In₂O₃ (amorphous), In atom (bonded to 6 O at 2.11 to 2.35 Å) (the lower in coupling of 2 such), defect-free, quenched sample 5 | LAK on r2SCAN geometries (remark: such values missed their lab check, which had only other elements; a learned potential made the glass) | quadrupole coupling constant C_Q of ¹¹⁵In: -125 MHz
amorphous In-Ga-Zn oxide (In:Ga:Zn = 10:1:1), In atom (bonded to 5 O; 3.59 Å from the defect) at an O vacancy (charge +2; the missing O was bonded to 2 In and 1 Ga; nearest metals Ga at 1.3 Å, In at 2.4 Å, In at 2.5 Å, Zn at 2.9 Å and In at 3.3 Å) | DFT-r2SCAN (remark: such values missed their lab check, which had only other elements; a learned potential made the glass; includes a lasting rearrangement of the glass) | quadrupole coupling constant C_Q of ¹¹⁵In: 195 MHz | η_Q: 0.80
amorphous InGaO_x (In/Ga = 1/1), In atom (bonded to 5 O; 3.53 Å from the defect) at two interstitial H from a split H2 (charge 0; as one H on metal and a hydroxyl; the metals nearest to either H are In at 1.8 Å, Ga at 2.3 Å, In at 2.7 Å, In at 2.7 Å and In at 2.8 Å) | DFT-r2SCAN (remark: such values missed their lab check, which had only other elements; a learned potential made the glass) | quadrupole coupling constant C_Q of ¹¹⁵In: -179 MHz | η_Q: 0.79
amorphous InGaO_x (In/Ga = 1/2), In atom (bonded to 5 O and 1 H; to 5 O without the defect; 1.95 Å from the defect) at interstitial H (charge -1; as H on metal; nearest metals Ga at 1.7 Å, In at 1.9 Å, In at 2.4 Å, Ga at 2.9 Å and Ga at 3.4 Å) | HSE06 on r2SCAN geometries (remark: such values missed their lab check, which had only other elements; a learned potential made the glass; usually not the lowest form at this charge) | quadrupole coupling constant C_Q of ¹¹⁵In: -159 MHz
a-In–Ga–Zn–O with cation ratio In:Ga:Zn = 2:1:2, In atom (neighbours O at 2.04, 2.06, 2.18, 2.19 and 2.22 Å; nearest metal Zn at 3.12 Å; 2.68 Å from the defect) at interstitial H (charge +1; as a hydroxyl; nearest metals Zn at 2.5 Å, In at 2.7 Å, Zn at 2.7 Å, In at 2.8 Å and In at 3.5 Å) | HSE06 on r2SCAN geometries (remark: such values missed their lab check, which had only other elements; a learned potential made the glass; includes a lasting rearrangement of the glass) | quadrupole coupling constant C_Q of ¹¹⁵In: -236 MHz | η_Q: 0.28
amorphous InGaZnO₄ quenched at 3 K/ps, In atom (with a share of the trapped electrons; neighbours O at 2.14, 2.20, 2.21, 2.24 and 2.65 Å; nearest metal In at 2.67 Å; 5.9 Å from the defect) at interstitial H (charge -1; as a hydroxyl; nearest metals Ga at 2.4 Å, Zn at 2.4 Å, In at 2.5 Å, In at 2.8 Å and Ga at 3.3 Å) | HSE06 on r2SCAN geometries (remark: such values missed their lab check, which had only other elements; a learned potential made the glass; it may ionize in a larger cell; metals trap two of the electrons, and in HSE06 such forms are almost never as stable as charge +1; includes a lasting rearrangement of the glass; the sign means little, as η is near 1) | quadrupole coupling constant C_Q of ¹¹⁵In: -177 MHz | η_Q: 0.83
amorphous InZnO_x (In/Zn = 1/2), In atom (bonded to 5 O; 3.23 Å from the defect) at interstitial H (charge +1; as a hydroxyl; nearest metals Zn at 2.3 Å, In at 2.7 Å, Zn at 2.8 Å, In at 2.9 Å and Zn at 3.0 Å) | HSE06 on r2SCAN geometries (remark: such values missed their lab check, which had only other elements; a learned potential made the glass; includes a lasting rearrangement of the glass) | quadrupole coupling constant C_Q of ¹¹⁵In: 239 MHz
a-In–Ga–Zn–O with cation ratio In:Ga:Zn = 5:1:3, In atom (with a share of the trapped electrons; neighbours O at 2.12, 2.13, 2.15 and 2.36 Å; nearest metal In at 2.90 Å; 1.72 Å from the defect) at an O vacancy holding one H (charge -1; as H on metal; the missing O was bonded to 4 In; nearest metals In at 1.7 Å, In at 1.8 Å, In at 2.2 Å, In at 2.4 Å and Zn at 3.2 Å) | DFT-r2SCAN (remark: such values missed their lab check, which had only other elements; a learned potential made the glass; it may ionize in a larger cell; metals trap two of the electrons, and in HSE06 such forms are almost never as stable as charge +1) | quadrupole coupling constant C_Q of ¹¹⁵In: -187 MHz | η_Q: 0.46
amorphous In-Zn oxide (In:Zn = 5:1), In atom (bonded to 6 O; 3.50 Å from the defect) at an O vacancy (charge +2; the missing O was bonded to 3 In and 1 Zn; nearest metals In at 2.2 Å, In at 2.3 Å, Zn at 2.7 Å, In at 2.7 Å and In at 3.4 Å) | LAK on r2SCAN geometries (remark: such values missed their lab check, which had only other elements; a learned potential made the glass) | quadrupole coupling constant C_Q of ¹¹⁵In: -80 MHz
amorphous InZnO_x (In/Zn = 1/1), In atom (neighbours O at 2.12, 2.25, 2.26, 2.30 and 2.33 Å; H at 1.79 Å; nearest metal In at 3.15 Å; 1.79 Å from the defect) at interstitial H (charge -1; as H on metal; nearest metals In at 1.8 Å, Zn at 2.6 Å, In at 3.1 Å, Zn at 3.1 Å and Zn at 3.1 Å) | DFT-r2SCAN (remark: such values missed their lab check, which had only other elements; a learned potential made the glass; usually not the lowest form at this charge) | quadrupole coupling constant C_Q of ¹¹⁵In: 326 MHz | η_Q: 0.70
a-In–Ga–Zn–O with cation ratio In:Ga:Zn = 1:1:2, In atom (bonded to 5 O; to 6 O without the defect; 3.21 Å from the defect) at interstitial H (charge +1; as a hydroxyl; nearest metals Zn at 2.4 Å, Zn at 2.4 Å, Zn at 2.5 Å, In at 2.7 Å and Zn at 2.8 Å) | LAK on r2SCAN geometries (remark: such values missed their lab check, which had only other elements; a learned potential made the glass; includes a lasting rearrangement of the glass) | quadrupole coupling constant C_Q of ¹¹⁵In: 131 MHz
a-In–Ga–Zn–O with cation ratio In:Ga:Zn = 4:1:1, In atom (bonded to 6 O; to 7 O without the defect; 2.52 Å from the defect) at an O vacancy (charge +2; the missing O was bonded to 4 In; nearest metals In at 2.2 Å, In at 2.4 Å, In at 2.5 Å, In at 2.7 Å and In at 3.6 Å) | DFT-r2SCAN (remark: such values missed their lab check, which had only other elements; a learned potential made the glass) | quadrupole coupling constant C_Q of ¹¹⁵In: 180 MHz | η_Q: 0.53
a-In–Ga–Zn–O with cation ratio In:Ga:Zn = 3:1:1, In atom (neighbours O at 2.12, 2.17, 2.17, 2.20 and 2.36 Å; H at 1.93 Å; nearest metal In at 3.16 Å; 1.93 Å from the defect) at an O vacancy holding two H (charge +2; as one H on metal and a hydroxyl; the missing O was bonded to 3 In and 1 Zn; nearest metals In at 2.1 Å, In at 2.2 Å, Zn at 2.7 Å, In at 2.7 Å and Zn at 2.9 Å) | LAK on r2SCAN geometries (remark: such values missed their lab check, which had only other elements; a learned potential made the glass) | quadrupole coupling constant C_Q of ¹¹⁵In: -82 MHz | η_Q: 0.54
amorphous In-Ga-Zn oxide (In:Ga:Zn = 2:1:3), In atom (bonded to 5 O at 2.05 to 2.22 Å), defect-free, quenched sample 5 | LAK on r2SCAN geometries (remark: such values missed their lab check, which had only other elements; a learned potential made the glass) | quadrupole coupling constant C_Q of ¹¹⁵In: 216 MHz
amorphous InZnO_x (In/Zn = 1/3), In atom (bonded to 6 O; to 5 O without the defect; 3.62 Å from the defect) at an O vacancy holding two H (charge +2; as one H on metal and a hydroxyl; the missing O was bonded to 3 In and 1 Zn; nearest metals Zn at 1.7 Å, In at 2.0 Å, In at 2.6 Å, In at 3.0 Å and In at 3.6 Å) | DFT-r2SCAN (remark: such values missed their lab check, which had only other elements; a learned potential made the glass) | quadrupole coupling constant C_Q of ¹¹⁵In: -209 MHz | η_Q: 0.89
amorphous In-Zn oxide (In:Zn = 2:1), In atom (bonded to 5 O; 3.95 Å from the defect) at interstitial H (charge -1; as H on metal; nearest metals Zn at 1.7 Å, In at 2.1 Å, In at 2.2 Å, In at 3.0 Å and In at 3.0 Å) | HSE06 on r2SCAN geometries (remark: such values missed their lab check, which had only other elements; a learned potential made the glass; usually not the lowest form at this charge; the sign means little, as η is near 1) | quadrupole coupling constant C_Q of ¹¹⁵In: -248 MHz
amorphous InGaO_x (In/Ga = 2/1), In atom (neighbours O at 2.08, 2.09, 2.14 and 2.19 Å; H at 1.83 Å; nearest metal In at 3.29 Å; 1.83 Å from the defect) at two interstitial H from a split H2 (charge 0; as one H on metal and a hydroxyl; the metals nearest to either H are In at 1.8 Å, Ga at 2.6 Å, In at 2.7 Å, In at 2.7 Å and In at 2.8 Å) | DFT-r2SCAN (remark: such values missed their lab check, which had only other elements; a learned potential made the glass) | quadrupole coupling constant C_Q of ¹¹⁵In: 247 MHz | η_Q: 0.44
a-In–Ga–Zn–O with cation ratio In:Ga:Zn = 2:1:1, In atom (bonded to 6 O; 3.60 Å from the defect) at an O vacancy holding one H (charge +1; as H on metal; the missing O was bonded to 1 In, 2 Ga and 1 Zn; nearest metals Ga at 1.8 Å, Zn at 1.8 Å, In at 2.2 Å, Ga at 2.9 Å and In at 3.7 Å) | HSE06 on r2SCAN geometries (remark: such values missed their lab check, which had only other elements; a learned potential made the glass) | quadrupole coupling constant C_Q of ¹¹⁵In: -161 MHz
amorphous InGaO_x (In/Ga = 3/1), In atom (bonded to 6 O; 2.41 Å from the defect) at interstitial H (charge +1; as a hydroxyl; nearest metals In at 2.4 Å, In at 2.6 Å, In at 2.6 Å, In at 2.8 Å and In at 2.9 Å) | DFT-r2SCAN (remark: such values missed their lab check, which had only other elements; a learned potential made the glass) | quadrupole coupling constant C_Q of ¹¹⁵In: -147 MHz | η_Q: 0.39
amorphous In-Ga-Zn oxide (In:Ga:Zn = 5:1:6), In atom (bonded to 5 O; to 4 O without the defect; 2.86 Å from the defect) at an O vacancy holding two H (charge 0; as one H on metal and a hydroxyl; the missing O was bonded to 2 In and 1 Ga; nearest metals Ga at 1.9 Å, In at 2.3 Å, In at 2.5 Å, Zn at 3.2 Å and Zn at 3.8 Å) | LAK on r2SCAN geometries (remark: such values missed their lab check, which had only other elements; a learned potential made the glass; it may ionize in a larger cell) | quadrupole coupling constant C_Q of ¹¹⁵In: 155 MHz
a-In–Ga–Zn–O with cation ratio In:Ga:Zn = 3:2:1, In atom (bonded to 6 O at 2.05 to 2.55 Å), defect-free, quenched sample 6 | LAK on r2SCAN geometries (remark: such values missed their lab check, which had only other elements; a learned potential made the glass; the sign means little, as η is near 1) | quadrupole coupling constant C_Q of ¹¹⁵In: 277 MHz
a-In–Ga–Zn–O with cation ratio In:Ga:Zn = 2:3:1, In atom (bonded to 6 O at 2.04 to 2.40 Å), defect-free, quenched sample 3 | LAK on r2SCAN geometries (remark: such values missed their lab check, which had only other elements; a learned potential made the glass) | quadrupole coupling constant C_Q of ¹¹⁵In: 229 MHz
a-In–Ga–Zn–O with cation ratio In:Ga:Zn = 3:1:2, In atom (bonded to 5 O; 3.73 Å from the defect) at an O vacancy (charge +2; the missing O was bonded to 2 In and 1 Zn; nearest metals Zn at 2.2 Å, In at 2.6 Å, In at 2.6 Å, Zn at 2.9 Å and In at 3.1 Å) | HSE06 on r2SCAN geometries (remark: such values missed their lab check, which had only other elements; a learned potential made the glass) | quadrupole coupling constant C_Q of ¹¹⁵In: 108 MHz